First-principles data

r2SCAN gives C15 CaPt2(111) surface (Fd-3m) (terminated by half a plane of Pt, with Ca beneath) a WF of 3.0 eV.

r2SCAN+rVV10 predicts that the (10-2) face of CaSb2 (calcium diantimonide) (P21/m) (Sb-terminated, with Sb and Ca beneath) has an outward displacement of the outermost Sb atoms relative to the slab centre of 0.13 Å.

r2SCAN+rVV10 predicts that C10H12Br4N2Pb(110) surface (C2/m) (PbBr2-terminated, with 2 H beneath) has a specific surface energy of 0.2 J/m^2.

r2SCAN+rVV10 gives a neutral Ga vacancy in γ-GaSe (R3m) (site 3a at 0 0 0.1, Ga-rich) an E_form of 2.6 eV.

HSE06 gives Ba2BiNdO6(100) surface (C2/m) (O-terminated, with 2 Ba beneath, from the bulk band edges) (remark: 4f levels left out) a conduction band minimum below the vacuum level of 1.7 eV.

r2SCAN with HSE06 band edges gives interstitial O in Lu3Ga5O12 (Ia-3d) (in the growth that favours it most) a defect formation energy at the valence band maximum (q = +2) of 1.93 eV, a defect formation energy at the valence band maximum (q = +1) of 2.10 eV, a defect formation energy at the valence band maximum (q = 0) of 3.23 eV, a defect formation energy at the valence band maximum (q = -1) of 6.69 eV and a defect formation energy at the valence band maximum (q = -2) of 9.87 eV.

r2SCAN gives B_{i} diffusion in β-gallium oxide (3+ charge state) (remark: this method missed its lab check) a migration energy along the [0 1 0] direction of 1.19 eV.

r2SCAN predicts that a statistically disordered mixed crystal of VxLu1−xB2 (x = 0.5) (P6/mmm) has a ΔH_f of -0.7 eV/atom.

r2SCAN gives O7PbTi3 (P21/m) a theoretical min. direct gap (incl. SOC) of 2.71 eV.

r2SCAN gives the neutral point defect V_{N} in δ2-molybdenum mononitride (N-rich) (remark: Another defect let the crystal relax to a form that is 27 meV per atom lower, so the crystal is unstable at 0 K, and these numbers are for the undistorted form) a Δμ_tot of 0.0 μ_B.

r2SCAN with HSE06 band edges predicts that the point defect Mn_{Ga} in AgCd2GaS4 (Pmn21) has an E(+1/+2) - E_VBM of 0.02 eV, an E_CBM - E(+1/+2) of 2.20 eV, an E(0/+1) - E_VBM of 0.49 eV, an E_CBM - E(0/+1) of 1.73 eV, an E(-1/0) - E_VBM of 1.07 eV and an E_CBM - E(-1/0) of 1.15 eV.

r2SCAN+rVV10 predicts that a statistically disordered mixed crystal of PbxMg1−xS (x = 0.255) (Fm-3m) has a cell volume per atom of 20 Å3/atom.

HSE06 gives the point defect C_{Al} in alpha-alumina (R-3c) a total magnetic moment in charge state +3 of 2 μ_B, a total magnetic moment in charge state +2 of 1 μ_B, a total magnetic moment in charge state +1 of 0 μ_B, a total magnetic moment in charge state 0 of 1 μ_B and a total magnetic moment in charge state -1 of 0 μ_B.

r2SCAN gives B1 niobium carbide(110) surface (terminated by half a plane of NbC, with NbC beneath) an outward displacement of the outermost Nb atoms relative to the slab centre of -0.26 Å and an outward displacement of the outermost C atoms relative to the slab centre of -0.06 Å.

DD-RSH-CAM predicts that the point defect Ag_{i} in AgNb3O8 (Ibam) (remark: further charges may be stable) has an E(+1/+3) - E_VBM of 0.28 eV and an E_CBM - E(+1/+3) of 3.49 eV.

r2SCAN predicts that triclinic potassium gadolinium molybdate(01-1) surface (O-terminated, with 2 O beneath) has a specific surface energy of 0.4 J/m^2.

r2SCAN predicts that a self-trapped hole (STH) in Hf3N2O3 (Cm) has an energy gain of the trapped state over the delocalized state of 0.27 eV, a height of the level above the top of the valence band of 0.78 eV and an energy cost of the lattice distortion of 0.51 eV.

HSE06 predicts that double perovskite CrMn2O6Sb(001) surface (terminated by 2 O, with CrSb beneath, from the bulk band edges) has an ionization potential of 6.4 eV.

r2SCAN with HSE06 band edges predicts that the point defect Li_{Mg} in Ag2BaMgO8V2 (P-3) (in equilibrium with the phases into which the crystal would decompose) (remark: further charges may be stable) has a defect formation energy at the valence band maximum (q = 0) of 1.45 eV and a defect formation energy at the valence band maximum (q = -1) of 2.39 eV.

r2SCAN gives the (010) surface of Li2BaSi (Pmmn) (ending in Li over BaSi) a WF of 2.5 eV.

r2SCAN+U predicts that NbO4V(110) surface (I41md) (terminated by 2 O, with NbV beneath) has a theoretical surface gap of 0.94 eV.

r2SCAN+rVV10 with HSE06 band edges predicts that the point defect Pt_{i} in cubic indium phosphide (F-43m) (remark: further charges may be stable) has a full width at half maximum of the emission band at 300 K for electron capture at charge +1 of 0.23 eV.

r2SCAN gives SiTi2(110) surface (I4/mcm) (terminated by 2 Ti, with Ti beneath) a WF of 3.7 eV.

r2SCAN+rVV10 gives a statistically disordered mixed crystal of ZrxTe1−xSe2 (x = 0.63) (P-3m1) an average nearest-neighbor distance d(Zr–Se) of 2.70 Å and an average nearest-neighbor distance d(Te–Se) of 2.78 Å.